Computed values

compound  space group  system  theory  remark  formation energy [eV]
YScInN<sub>3</sub>  Pmmm, no. 47  neutral native Y interstitial (Y<sub>i</sub>), 24-atom cell, from the pure elements  SevenNet-l3i5+D3(BJ) (machine-learned potential)  -  5.45
LiMnRhO<sub>4</sub>  Imma, no. 74  neutral Mn antisite on the Rh site (Mn<sub>Rh</sub>), 28-atom cell, from the pure elements  r2SCAN  doubtful: it includes the strain energy of another functional's geometry  -2.42
PtSSe  P-3m1, no. 164  neutral native S interstitial (S<sub>i</sub>), 24-atom cell, from the pure elements  vdW-DF-C09  doubtful: it includes the strain energy of another functional's geometry  2.69
TaWS<sub>2</sub>Se<sub>2</sub>  P-6m2, no. 187  neutral Ta vacancy defect (v<sub>Ta</sub>), 24-atom cell, from the pure elements  PET-OMAD-S (machine-learned potential)  doubtful: it includes the strain energy of another functional's geometry  4.09
AuGaGeSe<sub>4</sub>  I-4, no. 82  neutral Se vacancy defect (v<sub>Se</sub>), 35-atom cell, from the pure elements  PBE+D3  doubtful: it includes the strain energy of another functional's geometry  1.63
LiF  Fm-3m  neutral Li vacancy, 54-atom cell, Li-rich  PBEsol  -  6.78
Mg3AsSb  Pmm2  neutral As vacancy, 30-atom cell, from the pure elements  PBE+D3  doubtful: it includes the strain energy of another functional's geometry  3.08
Cs2FeCdC6N6  Fm-3m  neutral C-on-N antisite, 32-atom cell, from the pure elements  PBE  -  3.83
GeSiO4  P21/c  neutral Ge-on-Si antisite, 36-atom cell, from the pure elements  PBE+D3  doubtful: it includes the strain energy of another functional's geometry  3.50
MgCdZn<sub>4</sub>O<sub>6</sub>  P3m1, no. 156  neutral Mg antisite on the Zn site (Mg<sub>Zn</sub>) (site 4 of 4), 36-atom cell, from the pure elements  r²SCAN+D4  doubtful: it includes the strain energy of another functional's geometry  -2.59
Ag3In2BiO6  C2/m  neutral Ag vacancy (site 2 of 2), 36-atom cell, from the pure elements  LDA  doubtful: it includes the strain energy of another functional's geometry  1.21
Ge<sub>5</sub>Si<sub>3</sub>  P3m1, no. 156  neutral Si vacancy defect (v<sub>Si</sub>) (site 1 of 3), 32-atom cell, Ge-rich  PBE  -  2.24
sanmartinite (zinc tungstate)  -  neutral native W interstitial (W<sub>i</sub>), 24-atom cell, from the pure elements  PBE  doubtful: it includes the strain energy of another functional's geometry  4.44
AlBAsSb  R3m, no. 160  neutral Al antisite on the B site (Al<sub>B</sub>), 28-atom cell, from the pure elements  r2SCAN  -  -2.59
Hf<sub>2</sub>SeTe<sub>3</sub>  P3m1, no. 156  neutral Hf vacancy defect (v<sub>Hf</sub>) (next to 3 Se and 3 Te), 24-atom cell, from the pure elements  PBE+D3(BJ)  -  3.79
CoNi3Si8  Pm-3m  neutral Si interstitial, 24-atom cell, from the pure elements  PBE  -  4.24